Relaxed structures from a DFT study of Ta on Si's site at the C core of the basal 30° Shockley partial in SiC (P63mc)

They can include metastable forms and reference structures, such as a clean host or a free molecule. Learned potentials proposed many of the starting structures, and made any amorphous part.

The defect in the dipole's cell (C448Si447Ta, charge -1), relaxed in r2SCAN:
896
Lattice="19.1785 -20.1684 -0.681 18.2296 20.1684 0.7312 0 0 12.3107" pbc="T T T"
Si 20.819 -2.199 0.128
C 15.396 -0.33 0.067
Si 11.787 0.266 0.099
C 17.265 -17.957 0.194
Si 20.83 -17.332 0.2
C 20.899 -5.353 0.239
Si 19.106 -4.728 0.224
C 19.056 -2.834 0.151
C 24.434 -2.8 0.183
Si 15.483 -2.218 0.179
Si 26.209 -2.137 0.196
C 15.55 -15.434 0.286
C 20.884 -15.441 0.253
Si 19.111 -14.808 0.262
C 19.14 -12.913 0.291
C 24.499 -12.922 0.319
Si 15.584 -12.287 0.323
Si 20.925 -12.289 0.293
C 15.593 -10.403 0.321
C 20.933 -10.398 0.303
Si 17.369 -9.77 0.3
Si 22.714 -9.762 0.325
C 17.362 -7.879 0.281
C 22.707 -7.86 0.318
Si 15.581 -7.257 0.294
Si 20.919 -7.244 0.282
C 15.562 -5.374 0.263
Si 13.778 -4.747 0.301
Si 24.474 -4.696 0.277
C 13.735 -2.858 0.254
C 13.805 -12.904 0.363
C 10.258 -10.391 0.424
C 26.288 -10.401 0.388
Si 12.037 -9.771 0.372
C 12.035 -7.892 0.351
Si 10.257 -7.275 0.411
Si 26.285 -7.211 0.394
C 10.255 -5.408 0.418
C 26.281 -5.299 0.359
Si 10.234 -2.256 0.431
C 10.216 -0.465 0.424
Si 28.071 -9.767 0.455
C 28.067 -7.854 0.479
Si 8.486 -4.782 0.508
Si 29.894 -4.698 0.544
C 31.672 -5.35 0.598
C 8.485 -2.921 0.572
C 29.938 -2.801 0.604
C 3.213 -2.846 0.669
Si 4.994 -2.22 0.657
Si 31.751 -2.191 0.691
C 5.049 -0.325 0.764
C 31.876 -0.297 0.838
Si 3.311 0.313 0.784
Si 8.654 0.253 0.762
Si 35.414 0.321 0.84
Si 30.14 0.345 0.91
C 3.418 2.204 0.881
C 8.82 2.149 1.028
C 30.2 2.243 1.025
Si 7.043 2.797 0.96
Si 33.736 2.846 0.963
C 7.081 4.697 1.007
Si 5.3 5.342 0.973
Si 7.111 7.862 1.047
Si 28.479 2.972 1.141
Si 10.704 5.309 1.141
Si 32.016 5.375 1.069
C 10.694 7.223 1.135
C 28.49 4.827 1.162
Si 26.71 5.421 1.239
C 26.709 7.298 1.23
Si 12.475 7.856 1.211
Si 28.488 7.906 1.171
C 12.466 9.758 1.219
Si 24.927 10.401 1.226
C 24.929 12.281 1.22
Si 12.472 12.923 1.25
C 25.001 2.253 1.314
C 12.503 4.688 1.264
C 23.184 4.753 1.32
Si 16.079 5.348 1.327
Si 21.406 5.373 1.341
C 16.054 7.247 1.284
C 21.385 7.265 1.308
Si 17.829 7.876 1.304
Si 23.155 7.897 1.283
C 17.818 9.765 1.293
C 23.15 9.776 1.265
Si 14.249 10.391 1.263
Si 19.597 10.399 1.293
C 14.253 12.292 1.283
C 19.602 12.292 1.3
Si 17.827 12.915 1.309
Si 23.159 12.909 1.27
C 17.849 14.804 1.341
C 23.172 14.789 1.302
Si 16.079 15.438 1.34
Si 21.409 15.431 1.339
Si 25.075 0.353 1.435
C 14.352 2.189 1.42
C 19.712 2.216 1.424
Si 12.527 2.78 1.353
Si 17.921 2.836 1.422
Si 23.226 2.865 1.369
C 17.869 4.726 1.356
C 16.127 17.334 1.402
Si 17.917 17.963 1.42
C 23.347 -0.297 1.523
Si 19.81 0.32 1.528
C 17.992 19.859 1.499
C 18.065 -0.322 1.564
Si 14.479 0.29 1.597
C 19.924 -17.958 1.725
Si 18.162 -17.328 1.742
C 16.397 -2.847 1.718
C 21.734 -2.823 1.69
Si 18.151 -2.21 1.676
Si 23.503 -2.181 1.686
C 12.741 -0.356 1.689
C 18.212 -15.439 1.796
Si 16.444 -14.805 1.824
Si 21.789 -14.813 1.803
C 21.816 -12.914 1.831
Si 18.251 -12.289 1.835
C 18.26 -10.402 1.838
Si 20.039 -9.767 1.838
C 14.7 -7.887 1.843
C 20.032 -7.872 1.823
Si 18.248 -7.252 1.813
C 18.228 -5.365 1.774
C 23.584 -5.334 1.818
Si 16.442 -4.738 1.784
Si 21.784 -4.718 1.772
C 27.207 -2.721 1.816
Si 12.84 -2.234 1.801
C 16.47 -12.913 1.854
Si 12.924 -12.274 1.912
Si 23.605 -12.293 1.855
C 12.929 -10.399 1.903
C 23.61 -10.395 1.872
Si 14.705 -9.772 1.864
Si 25.394 -9.759 1.917
C 25.388 -7.847 1.922
Si 12.92 -7.27 1.878
Si 23.598 -7.23 1.861
C 12.908 -5.395 1.86
Si 11.13 -4.771 1.948
Si 27.191 -4.654 1.904
Si 9.365 -9.773 1.971
C 9.363 -7.9 1.955
Si 7.589 -7.277 2.021
Si 28.965 -7.223 2.036
C 7.593 -5.408 2.048
C 11.101 -2.891 1.972
C 28.975 -5.317 2.052
Si 5.837 -4.75 2.108
Si 7.646 -2.246 2.135
Si 29.05 -2.159 2.144
Si 32.579 -4.722 2.161
C 5.86 -2.859 2.173
C 32.628 -2.825 2.229
Si 2.341 -2.209 2.22
Si 34.427 -2.201 2.268
C 7.726 -0.353 2.276
C 2.404 -0.313 2.301
Si 0.656 0.319 2.321
Si 5.979 0.291 2.313
Si 27.635 0.551 2.347
C 34.513 -0.306 2.367
Si 32.757 0.33 2.403
Si 4.334 2.824 2.441
C 29.273 -0.293 2.455
C 6.105 2.184 2.462
C 32.842 2.22 2.497
C 4.387 4.718 2.495
Si 9.776 2.727 2.635
Si 31.09 2.862 2.566
C 9.793 4.653 2.641
C 31.124 4.75 2.614
Si 8.002 5.31 2.57
C 8.008 7.225 2.591
C 27.62 2.369 2.704
Si 29.369 5.419 2.693
C 29.377 7.295 2.701
Si 9.794 7.852 2.661
C 9.787 9.759 2.685
Si 11.57 10.394 2.748
Si 25.852 2.918 2.823
C 25.828 4.791 2.797
Si 13.399 5.328 2.801
Si 24.055 5.397 2.843
C 13.378 7.233 2.764
C 18.723 7.256 2.849
C 24.044 7.281 2.82
Si 15.156 7.866 2.812
Si 20.494 7.884 2.845
Si 25.818 7.904 2.776
C 15.145 9.76 2.808
C 20.486 9.77 2.829
C 25.816 9.777 2.757
Si 16.926 10.394 2.83
Si 22.262 10.402 2.809
C 11.569 12.302 2.774
C 16.931 12.291 2.843
C 22.266 12.289 2.811
Si 15.152 12.915 2.832
Si 20.495 12.914 2.84
C 11.606 2.132 2.89
C 22.361 2.23 2.927
Si 15.245 2.821 2.944
Si 20.581 2.847 2.948
C 15.197 4.715 2.867
C 20.531 4.736 2.891
Si 18.748 5.361 2.887
C 15.175 14.808 2.864
C 20.513 14.8 2.872
Si 18.747 15.435 2.89
C 18.788 17.329 2.948
C 26.056 -0.247 2.989
Si 22.45 0.335 3.042
C 17.049 2.207 2.972
C 15.436 -0.335 3.127
C 20.708 -0.312 3.086
Si 17.167 0.31 3.085
C 19.057 -2.835 3.229
Si 15.503 -2.223 3.249
Si 20.818 -2.199 3.207
Si 11.782 0.233 3.241
C 17.264 -17.956 3.271
Si 20.829 -17.332 3.278
C 20.883 -15.44 3.331
Si 19.111 -14.808 3.34
C 15.572 -5.381 3.34
C 20.899 -5.354 3.318
Si 19.107 -4.729 3.302
C 13.763 -2.876 3.322
C 24.45 -2.787 3.259
Si 26.236 -2.117 3.279
C 15.55 -15.434 3.363
C 13.806 -12.905 3.44
C 19.139 -12.913 3.369
C 24.499 -12.923 3.396
Si 15.585 -12.288 3.4
Si 20.925 -12.289 3.371
C 15.594 -10.406 3.398
C 20.932 -10.398 3.381
Si 12.038 -9.776 3.449
Si 17.37 -9.773 3.378
Si 22.714 -9.763 3.403
C 12.035 -7.899 3.428
C 17.366 -7.882 3.358
C 22.707 -7.862 3.396
Si 15.586 -7.263 3.371
Si 20.92 -7.244 3.361
C 26.283 -5.299 3.435
Si 13.791 -4.762 3.374
Si 24.48 -4.689 3.354
C 10.257 -10.393 3.502
C 26.288 -10.402 3.466
Si 28.071 -9.767 3.532
Si 10.252 -7.293 3.482
Si 26.285 -7.211 3.47
C 10.248 -5.432 3.489
C 28.067 -7.853 3.556
Si 8.479 -4.793 3.582
Si 29.893 -4.699 3.627
C 8.474 -2.922 3.646
Si 10.238 -2.327 3.58
C 31.671 -5.35 3.676
C 3.208 -2.846 3.743
C 29.934 -2.803 3.694
Si 4.987 -2.22 3.728
Si 31.746 -2.187 3.776
C 5.042 -0.327 3.817
Si 3.304 0.312 3.849
C 31.857 -0.293 3.934
Si 8.58 0.253 3.855
Si 35.414 0.322 3.917
Si 30.1 0.353 4.006
C 3.415 2.204 3.959
Si 7.033 2.798 4.037
Si 33.736 2.847 4.04
Si 5.299 5.342 4.05
C 10.215 -0.517 4.144
C 8.811 2.136 4.106
C 30.203 2.24 4.11
C 7.08 4.695 4.086
Si 32.017 5.375 4.146
Si 7.112 7.859 4.124
Si 28.474 2.929 4.228
C 28.486 4.803 4.244
Si 10.702 5.294 4.206
C 10.693 7.213 4.208
Si 28.487 7.906 4.248
C 12.507 4.686 4.33
Si 26.712 5.415 4.317
C 26.709 7.294 4.308
Si 12.475 7.853 4.286
C 12.465 9.756 4.296
C 23.149 9.774 4.342
Si 14.249 10.39 4.341
Si 24.926 10.399 4.303
C 24.927 12.277 4.298
Si 12.472 12.923 4.328
Si 23.158 12.908 4.345
C 25 2.262 4.388
Si 12.539 2.785 4.415
Si 23.226 2.866 4.445
C 17.87 4.726 4.434
C 23.183 4.753 4.398
Si 16.08 5.349 4.403
Si 21.405 5.373 4.418
C 16.055 7.247 4.362
C 21.384 7.264 4.386
Si 17.829 7.876 4.382
Si 23.154 7.896 4.36
C 17.818 9.765 4.37
Si 19.597 10.398 4.37
C 14.252 12.292 4.361
C 19.602 12.291 4.378
Si 17.827 12.914 4.387
C 17.849 14.804 4.419
C 23.17 14.789 4.376
Si 16.078 15.438 4.418
Si 21.407 15.43 4.415
Si 25.114 0.37 4.496
C 14.366 2.189 4.487
C 19.714 2.216 4.503
Si 17.924 2.836 4.5
C 16.126 17.333 4.479
Si 17.915 17.963 4.497
C 18.067 -0.321 4.646
C 23.366 -0.288 4.584
Si 14.544 0.291 4.642
Si 19.811 0.32 4.609
C 17.988 19.859 4.576
C 12.851 -0.373 4.713
C 19.924 -17.959 4.803
Si 18.161 -17.328 4.82
Si 21.785 -4.716 4.849
C 16.402 -2.848 4.798
C 21.737 -2.82 4.766
Si 18.154 -2.21 4.756
Si 23.507 -2.173 4.759
C 18.212 -15.439 4.874
Si 16.444 -14.805 4.903
Si 21.788 -14.812 4.88
C 16.47 -12.913 4.932
C 21.817 -12.914 4.909
Si 18.251 -12.29 4.913
Si 23.607 -12.295 4.933
C 18.26 -10.403 4.917
C 23.61 -10.396 4.95
Si 14.709 -9.779 4.942
Si 20.039 -9.768 4.916
C 14.71 -7.898 4.92
C 20.033 -7.873 4.901
Si 18.249 -7.253 4.891
Si 23.599 -7.23 4.937
C 12.934 -5.428 4.934
C 18.23 -5.366 4.853
C 23.585 -5.335 4.893
Si 16.444 -4.74 4.862
C 27.198 -2.731 4.897
Si 12.881 -2.267 4.86
Si 12.924 -12.275 4.989
C 12.93 -10.401 4.981
Si 9.365 -9.776 5.05
Si 25.394 -9.76 4.995
C 9.362 -7.903 5.035
C 25.389 -7.847 4.999
Si 12.932 -7.29 4.955
Si 11.158 -4.845 5.007
Si 27.188 -4.658 4.982
C 11.174 -3.019 5.005
Si 7.588 -7.281 5.098
Si 28.965 -7.225 5.114
C 7.588 -5.412 5.123
C 28.973 -5.321 5.131
Si 5.828 -4.758 5.184
Si 32.581 -4.723 5.238
C 5.839 -2.872 5.247
Si 7.606 -2.254 5.197
Si 29.021 -2.147 5.223
C 32.633 -2.828 5.305
Si 2.34 -2.209 5.296
Si 34.429 -2.201 5.345
C 7.606 -0.362 5.297
C 2.404 -0.314 5.374
C 34.521 -0.306 5.443
Si 0.655 0.318 5.397
Si 5.918 0.295 5.38
C 29.16 -0.262 5.516
Si 32.77 0.331 5.473
C 6.096 2.184 5.54
Si 4.33 2.828 5.52
C 32.845 2.221 5.574
Si 31.094 2.864 5.641
C 4.386 4.72 5.573
Si 8.006 5.305 5.645
Si 9.805 2.724 5.703
C 9.8 4.647 5.715
C 31.125 4.752 5.691
C 8.01 7.221 5.669
Si 9.795 7.85 5.735
C 27.591 2.373 5.778
Si 29.371 5.421 5.763
C 13.378 7.233 5.839
C 29.377 7.296 5.776
C 9.787 9.758 5.76
C 25.815 9.775 5.835
Si 11.57 10.393 5.825
C 10.251 -0.529 5.9
Si 25.838 2.929 5.898
C 15.197 4.715 5.943
C 25.822 4.798 5.876
Si 13.399 5.328 5.876
Si 24.051 5.4 5.921
C 18.723 7.255 5.927
C 24.042 7.283 5.898
Si 15.156 7.865 5.889
Si 20.494 7.884 5.923
Si 25.817 7.903 5.853
C 15.144 9.76 5.885
C 20.486 9.769 5.907
Si 16.926 10.394 5.907
Si 22.262 10.401 5.886
C 11.569 12.301 5.852
C 16.931 12.291 5.921
C 22.266 12.288 5.888
Si 15.152 12.915 5.91
Si 20.494 12.914 5.917
C 15.177 14.807 5.941
C 20.512 14.8 5.949
C 25.949 -0.284 6.045
C 11.649 2.151 5.951
C 17.049 2.207 6.049
C 22.365 2.23 6.006
Si 15.248 2.822 6.019
Si 20.582 2.847 6.027
C 20.531 4.736 5.969
Si 18.748 5.36 5.966
Si 18.746 15.435 5.967
C 18.786 17.329 6.026
Si 22.461 0.336 6.113
Si 27.59 0.555 6.141
C 15.433 -0.333 6.21
C 20.715 -0.311 6.164
Si 11.888 0.254 6.169
Si 17.167 0.31 6.169
C 19.058 -2.834 6.31
C 24.433 -2.8 6.339
Si 15.506 -2.222 6.33
Si 20.821 -2.199 6.285
C 17.264 -17.957 6.35
Si 20.829 -17.331 6.357
C 15.55 -15.434 6.442
C 20.883 -15.441 6.409
Si 19.111 -14.808 6.418
C 19.14 -12.913 6.447
Si 20.925 -12.29 6.449
C 17.367 -7.882 6.437
Si 15.587 -7.263 6.449
Si 20.92 -7.244 6.438
C 15.573 -5.381 6.418
C 20.9 -5.354 6.395
Si 19.108 -4.729 6.381
Si 24.474 -4.696 6.433
C 13.765 -2.875 6.404
Si 26.208 -2.137 6.351
C 13.805 -12.905 6.519
C 24.503 -12.928 6.474
Si 15.585 -12.289 6.48
C 15.594 -10.407 6.478
C 20.933 -10.398 6.459
C 26.288 -10.403 6.543
Si 12.038 -9.778 6.528
Si 17.371 -9.773 6.456
Si 22.715 -9.763 6.481
C 12.037 -7.901 6.506
C 22.708 -7.861 6.473
Si 26.285 -7.211 6.549
C 26.281 -5.299 6.514
Si 13.791 -4.763 6.453
Si 10.267 -2.337 6.484
C 10.257 -10.393 6.581
Si 28.071 -9.768 6.609
C 28.067 -7.854 6.634
Si 10.253 -7.297 6.564
C 10.251 -5.438 6.561
Si 8.486 -4.795 6.645
Si 29.894 -4.698 6.7
C 8.495 -2.923 6.682
C 31.672 -5.35 6.753
C 3.204 -2.849 6.821
C 29.938 -2.801 6.759
Si 4.981 -2.225 6.805
Si 31.751 -2.191 6.846
Si 8.663 0.209 6.753
C 5.019 -0.331 6.894
Si 3.293 0.312 6.93
C 31.876 -0.297 6.993
Si 35.413 0.321 6.997
C 3.416 2.203 7.038
Si 30.14 0.345 7.066
Si 7.055 2.775 7.108
Si 33.736 2.846 7.118
Si 5.306 5.334 7.127
C 8.853 2.095 7.174
C 30.201 2.243 7.181
C 7.093 4.679 7.162
Si 32.016 5.375 7.225
Si 7.113 7.859 7.201
Si 28.479 2.972 7.297
C 28.49 4.827 7.318
Si 10.708 5.304 7.279
C 10.694 7.218 7.282
Si 28.488 7.905 7.327
C 12.509 4.694 7.407
Si 26.71 5.421 7.395
C 16.054 7.247 7.439
C 26.708 7.297 7.386
Si 12.476 7.854 7.363
Si 23.154 7.897 7.439
C 12.466 9.756 7.373
C 17.818 9.765 7.448
C 23.149 9.775 7.421
Si 14.249 10.39 7.418
Si 19.597 10.398 7.448
Si 24.927 10.399 7.382
C 14.253 12.292 7.439
C 24.928 12.278 7.378
Si 12.472 12.923 7.405
Si 23.157 12.906 7.424
C 25 2.253 7.47
Si 12.549 2.796 7.491
Si 23.225 2.865 7.526
C 17.868 4.726 7.512
C 23.184 4.753 7.476
Si 16.078 5.348 7.482
Si 21.405 5.372 7.497
C 21.385 7.264 7.464
Si 17.828 7.875 7.46
C 19.602 12.291 7.456
Si 17.827 12.914 7.465
C 17.849 14.804 7.497
C 23.167 14.785 7.454
Si 16.078 15.438 7.496
Si 21.405 15.428 7.493
Si 25.075 0.353 7.591
C 14.365 2.193 7.563
C 19.712 2.216 7.581
Si 17.921 2.836 7.579
C 16.126 17.333 7.558
Si 17.915 17.963 7.576
C 18.063 -0.32 7.727
C 23.346 -0.297 7.68
Si 14.505 0.295 7.712
Si 19.809 0.32 7.688
C 17.99 19.859 7.657
C 21.734 -2.823 7.847
Si 18.151 -2.209 7.836
Si 23.503 -2.181 7.843
C 12.77 -0.355 7.759
C 19.925 -17.959 7.881
Si 18.163 -17.329 7.898
C 18.228 -5.365 7.931
Si 16.442 -4.737 7.942
Si 21.784 -4.718 7.928
C 16.397 -2.845 7.88
Si 12.85 -2.245 7.927
C 18.213 -15.439 7.951
Si 16.445 -14.805 7.981
Si 21.792 -14.816 7.957
C 16.47 -12.913 8.01
C 21.818 -12.916 7.986
Si 18.251 -12.289 7.991
Si 23.607 -12.295 8.009
C 18.261 -10.402 7.995
C 23.61 -10.396 8.026
Si 14.705 -9.774 8.02
Si 20.039 -9.768 7.994
C 14.702 -7.889 7.998
C 20.032 -7.872 7.979
Si 12.923 -7.275 8.032
Si 18.249 -7.252 7.969
Si 23.598 -7.23 8.017
C 12.915 -5.401 8.01
C 23.584 -5.334 7.974
C 11.118 -2.922 8.042
C 27.207 -2.721 7.971
Si 12.924 -12.274 8.069
C 12.929 -10.399 8.06
Si 9.365 -9.772 8.13
Si 25.394 -9.76 8.072
C 9.364 -7.898 8.116
C 25.389 -7.847 8.077
Si 11.137 -4.793 8.069
Si 27.191 -4.654 8.059
Si 7.59 -7.274 8.177
Si 28.966 -7.224 8.191
C 7.595 -5.4 8.199
C 28.975 -5.317 8.207
Si 7.63 -2.282 8.237
C 7.661 -0.425 8.224
Si 5.83 -4.76 8.259
Si 32.58 -4.722 8.317
C 5.849 -2.877 8.315
Si 29.05 -2.159 8.3
C 32.628 -2.825 8.384
Si 2.342 -2.211 8.376
Si 34.427 -2.201 8.424
Si 5.963 0.276 8.419
C 2.407 -0.315 8.458
C 34.514 -0.306 8.524
Si 0.658 0.318 8.478
Si 27.635 0.551 8.502
C 29.273 -0.293 8.61
Si 32.758 0.33 8.559
C 6.124 2.17 8.616
Si 4.341 2.819 8.596
C 4.393 4.713 8.65
C 32.842 2.22 8.653
Si 31.09 2.862 8.722
Si 8.007 5.309 8.722
C 8.01 7.223 8.746
Si 9.83 2.751 8.781
C 9.805 4.665 8.784
C 31.124 4.75 8.77
Si 29.369 5.419 8.849
Si 9.795 7.851 8.813
C 9.788 9.758 8.838
C 27.62 2.369 8.86
C 13.377 7.234 8.918
C 29.377 7.295 8.858
Si 25.818 7.905 8.931
C 25.816 9.777 8.913
Si 11.57 10.393 8.903
C 11.569 12.302 8.929
C 11.656 2.164 9.028
Si 25.852 2.919 8.979
C 15.194 4.715 9.022
C 20.529 4.736 9.047
C 25.828 4.791 8.952
Si 13.397 5.33 8.957
Si 18.746 5.36 9.044
Si 24.055 5.398 8.999
C 18.722 7.255 9.005
C 24.044 7.282 8.975
Si 15.155 7.866 8.967
Si 20.494 7.884 9.001
C 15.144 9.76 8.963
C 20.486 9.769 8.985
Si 16.925 10.394 8.985
Si 22.262 10.402 8.965
C 16.931 12.291 8.999
C 22.266 12.288 8.967
Si 15.152 12.915 8.987
Si 20.495 12.914 8.996
C 15.176 14.808 9.019
C 20.513 14.799 9.028
Si 18.747 15.435 9.045
C 26.056 -0.247 9.145
C 17.043 2.207 9.128
C 22.36 2.23 9.084
Si 15.242 2.821 9.102
Si 20.579 2.847 9.105
C 18.788 17.329 9.104
C 20.705 -0.311 9.245
Si 17.146 0.31 9.245
Si 22.449 0.335 9.199
C 15.398 -0.329 9.286
Si 11.882 0.269 9.281
C 17.265 -17.957 9.427
Si 20.833 -17.334 9.432
C 19.054 -2.834 9.389
C 24.45 -2.787 9.415
Si 15.486 -2.217 9.407
Si 20.816 -2.199 9.365
Si 26.237 -2.117 9.435
C 10.324 -0.553 9.427
C 15.551 -15.434 9.519
C 20.886 -15.443 9.486
Si 19.112 -14.809 9.495
C 19.14 -12.914 9.525
Si 20.926 -12.29 9.526
C 20.933 -10.398 9.536
Si 17.369 -9.77 9.534
C 17.363 -7.879 9.514
Si 15.582 -7.257 9.527
Si 20.919 -7.244 9.516
C 15.563 -5.374 9.495
C 20.898 -5.354 9.474
Si 13.779 -4.749 9.532
Si 19.105 -4.728 9.459
Si 24.48 -4.69 9.51
C 13.736 -2.857 9.479
C 13.806 -12.904 9.596
C 24.499 -12.921 9.552
Si 15.585 -12.287 9.557
C 15.593 -10.404 9.555
C 26.288 -10.401 9.62
Si 12.037 -9.77 9.605
Si 22.714 -9.763 9.558
C 12.034 -7.89 9.584
C 22.707 -7.862 9.551
Si 10.255 -7.274 9.64
Si 26.286 -7.211 9.625
C 10.253 -5.402 9.639
C 26.283 -5.299 9.59
Si 10.261 -2.333 9.626
C 10.257 -10.389 9.659
Si 28.072 -9.767 9.687
C 28.067 -7.854 9.711
Si 8.479 -4.774 9.734
C 31.671 -5.35 9.832
Si 29.893 -4.7 9.782
C 8.473 -2.889 9.784
C 29.934 -2.803 9.849
C 3.215 -2.847 9.898
Si 5 -2.228 9.881
Si 31.746 -2.187 9.931
Ta 8.681 0.233 9.944
C 5.071 -0.332 9.965
Si 3.321 0.308 10.003
C 31.856 -0.293 10.09
Si 35.417 0.321 10.074
C 3.423 2.2 10.113
Si 30.1 0.353 10.161
Si 7.041 2.812 10.198
Si 33.736 2.846 10.195
C 7.083 4.704 10.241
Si 5.299 5.344 10.205
C 30.203 2.24 10.265
C 8.874 2.261 10.294
Si 32.017 5.375 10.302
Si 7.112 7.861 10.279
Si 28.474 2.929 10.384
C 28.486 4.803 10.399
Si 10.704 5.304 10.369
C 10.692 7.219 10.362
Si 12.475 7.854 10.443
Si 28.487 7.909 10.405
C 25 2.262 10.544
C 12.505 4.695 10.49
Si 26.712 5.416 10.473
C 16.053 7.246 10.518
C 21.385 7.265 10.541
C 26.71 7.295 10.464
Si 17.828 7.875 10.537
Si 23.155 7.898 10.516
C 12.466 9.756 10.451
C 17.818 9.765 10.526
C 23.15 9.776 10.498
Si 14.249 10.39 10.496
Si 19.596 10.398 10.526
Si 24.928 10.402 10.459
C 14.253 12.292 10.516
C 19.602 12.291 10.534
C 24.929 12.282 10.455
Si 12.472 12.923 10.483
Si 17.827 12.914 10.543
Si 23.158 12.907 10.502
C 23.171 14.786 10.532
C 14.358 2.195 10.648
Si 12.539 2.796 10.584
Si 23.226 2.866 10.6
C 17.867 4.725 10.59
C 23.184 4.754 10.553
Si 16.076 5.347 10.561
Si 21.405 5.373 10.573
C 17.85 14.804 10.575
Si 16.079 15.438 10.574
Si 21.409 15.43 10.57
C 16.128 17.333 10.635
C 23.366 -0.289 10.74
Si 25.114 0.37 10.651
C 19.708 2.215 10.659
Si 17.917 2.834 10.658
Si 17.918 17.963 10.654
C 17.993 19.858 10.735
C 18.049 -0.32 10.804
Si 14.488 0.297 10.817
Si 19.8 0.32 10.765
C 21.737 -2.82 10.921
Si 18.143 -2.209 10.912
Si 23.507 -2.174 10.914
C 12.763 -0.339 10.888
C 19.927 -17.96 10.958
Si 18.164 -17.33 10.975
C 18.213 -15.44 11.029
Si 21.789 -14.813 11.035
Si 18.246 -7.251 11.047
C 18.224 -5.363 11.009
C 23.585 -5.335 11.048
Si 16.436 -4.735 11.019
Si 21.785 -4.716 11.004
C 16.386 -2.842 10.956
Si 12.837 -2.228 11.023
Si 16.445 -14.805 11.058
C 16.47 -12.913 11.087
C 21.817 -12.914 11.064
Si 12.924 -12.272 11.145
Si 18.251 -12.289 11.068
Si 23.606 -12.292 11.088
C 12.929 -10.396 11.137
C 18.26 -10.401 11.072
C 23.61 -10.395 11.105
Si 14.705 -9.771 11.097
Si 20.039 -9.767 11.072
Si 25.394 -9.759 11.15
C 14.701 -7.886 11.075
C 20.031 -7.871 11.057
Si 12.922 -7.269 11.111
Si 23.599 -7.23 11.093
C 12.913 -5.397 11.091
Si 27.189 -4.658 11.137
C 27.198 -2.731 11.052
Si 9.367 -9.766 11.206
C 9.367 -7.888 11.192
C 25.389 -7.846 11.154
Si 11.138 -4.779 11.171
C 11.117 -2.922 11.173
Si 7.591 -7.27 11.254
Si 28.965 -7.225 11.269
C 7.596 -5.398 11.28
C 28.973 -5.321 11.286
Si 5.831 -4.757 11.341
Si 32.581 -4.723 11.393
C 5.845 -2.874 11.404
Si 7.62 -2.268 11.394
Si 29.021 -2.148 11.378
C 32.633 -2.828 11.46
Si 2.349 -2.21 11.453
Si 34.43 -2.201 11.5
C 2.423 -0.314 11.533
Si 5.938 0.288 11.547
C 7.614 -0.416 11.595
C 34.521 -0.306 11.598
Si 0.666 0.317 11.554
Si 32.77 0.331 11.628
C 29.16 -0.262 11.671
C 6.105 2.184 11.693
C 32.845 2.221 11.73
Si 4.334 2.826 11.674
C 4.388 4.72 11.727
Si 31.094 2.864 11.796
C 31.125 4.752 11.846
Si 8.006 5.317 11.808
C 8.008 7.229 11.825
C 27.591 2.373 11.933
Si 9.812 2.769 11.9
C 9.804 4.681 11.887
Si 29.371 5.422 11.918
C 29.378 7.297 11.932
Si 9.795 7.852 11.894
C 9.788 9.759 11.917
C 25.822 4.798 12.031
Si 13.394 5.327 12.04
C 13.375 7.233 11.998
Si 15.154 7.865 12.045
Si 25.819 7.906 12.008
C 15.144 9.76 12.041
C 25.817 9.78 11.99
Si 11.57 10.394 11.981
Si 22.263 10.403 12.043
C 11.569 12.302 12.007
C 22.267 12.29 12.045
C 11.632 2.17 12.117
Si 25.838 2.929 12.053
C 15.192 4.714 12.103
C 20.531 4.736 12.124
Si 18.747 5.36 12.121
Si 24.052 5.401 12.076
C 18.723 7.255 12.082
C 24.043 7.285 12.053
Si 20.494 7.884 12.078
C 20.486 9.77 12.063
Si 16.925 10.394 12.063
C 16.931 12.291 12.077
Si 15.152 12.915 12.065
Si 20.495 12.915 12.073
C 15.177 14.807 12.097
C 20.515 14.801 12.105
Si 18.748 15.436 12.123
C 25.949 -0.285 12.2
C 17.041 2.206 12.208
C 22.364 2.23 12.16
Si 15.237 2.82 12.184
Si 20.581 2.847 12.182
C 18.792 17.33 12.182
C 20.713 -0.312 12.316
Si 17.143 0.31 12.328
Si 22.46 0.336 12.266
Si 27.59 0.555 12.296
